With r2SCAN+rVV10, we obtain for Ca₉Sb₂Te₆ (space group P3̄1m) a calculated density of 3.89 g cm⁻³, an E_compound − E_competing phases of 90 meV/atom and an energy of cohesion of 4.02 eV atom⁻¹.